Fr3FeF6 (space group Fm-3m), (110) surface, 10.1 Å film | r²SCAN | largest on-site spin moment: 4.172 μB
TiFeSi (space group Pnma), (010) facet, 7.7 Å film | r²SCAN (remark: doubtful: it includes the strain energy of another functional's geometry) | specific surface energy: 2.56 J/m^2
CdHg2S3 (space group Imm2) | Stillinger-Weber (force field) | volume per atom: 25.0 Å3/atom
LaRh2GaGe (space group I4mm), Al atom occupying a Ga lattice site, 1 in 5 | HSE06 | DOS within ~0.4 eV of EF: 0.381 states/eV per atom
In7P2As2Sb3 (space group P1), neutral vacancy on the In sublattice (site 6 of 7), 28-atom cell, from the pure elements | MS-B86bl (remark: doubtful: it includes the strain energy of another functional's geometry) | energy of formation: 2.54 eV
Y2Co3Ge (space group P63/mmc), (10-10) facet, 9.0 Å film | GGA-PBEsol | workfunction: 3.01 eV
MoAs (space group P3m1) | r2SCAN+D3(BJ) | DOS within ~0.4 eV of EF: 0.440 states/eV per atom
Ta2W2MoSi10 (space group Fmm2), neutral antisite Mo on the Ta sublattice (site 1 of 2), 45-atom cell | r²SCAN | DOS within ~0.4 eV of EF: 0.212 states/eV per atom
Ta3NbC2N2 (space group P-6m2) | EV93 | DOS within ~0.4 eV of EF: 0.512 states/eV per atom
TiNbWN3 (space group P3m1), neutral Ti-on-W antisite, 24-atom cell | BEEF-vdW | DOS within ~0.4 eV of EF: 0.340 states/eV per atom
Fe5Pt3Pd2 (space group P4/mmm), (110) facet, 7.6 Å film | GGA-PBEsol | workfunction: 4.93 eV
ScHCl (space group R-3m) | HSE12s | DOS within ~0.4 eV of EF: 0.186 states/eV per atom
HfTaTi2Se8 (space group Cm), ultrathin sheet, 1 layer | HSE06+D3(BJ) | workfunction: 5.10 eV
SrHSBr (space group P63mc), (11-20) facet, 11.7 Å film | TASK | IP: 6.08 eV
Fe2Co3Pt2 (space group C2/m) | r²SCAN (remark: doubtful: it relaxed to a cell whose proportions differ from the given one's by over 8%) | longitudinal wave speed cL in a polycrystal: 4.776 km/s | transverse sound velocity vt of the polycrystalline aggregate: 2.248 km/s | elastic-constant Debye temperature TD: 322.4 K
Au8Sn (space group I4/mmm) | SCAN | computed energy band gap: 0.00 eV
MgCdTe2 (space group C2/m) | r²SCAN | a-axis lattice constant: 14.13 Å | lattice constant b: 4.253 Å | lattice constant c: 7.385 Å | mass per unit volume: 5.954 g cm⁻³ | mean NN distance: 3.001 Å | conventional unit cell angle β: 99.97 degrees
lenaite (AgFeS2), Cu atom occupying an Ag lattice site, 1 in 16 | GGA-PBEsol (remark: doubtful) | net μ_spin per cell: 0.118 μB | largest on-site spin moment: 2.823 μB
Cs2PoI6 (space group Fm-3m), (111) facet, 20.3 Å film | HSE06 | mean NN distance: 3.253 Å | film thickness t from the outermost nuclear positions: 17.39 Å | minimum interatomic distance: 2.980 Å
V2PdNi (space group Cmmm) | MACE-MPA-0 (machine-learned potential) | bulk modulus B: 190 GPa
TiNb2Ni3Cu3Al3 (space group Imm2) | r²SCAN | bulk modulus B: 177 GPa
InGaSe2 (space group P3m1), ultrathin sheet, 1 layer | LDA (remark: doubtful) | conduction band minimum below the vacuum level: 4.58 eV
TiNbMo2 (space group Fm-3m), (110) facet, 8.9 Å film | MS-PBEl | DOS within ~0.2 eV of EF: 1.043 states/eV per atom
OsTe2, slab model of the (010) surface, about 13 Å thick, with Se for the outermost Te | LDA | computed Eg (direct): 0.397 eV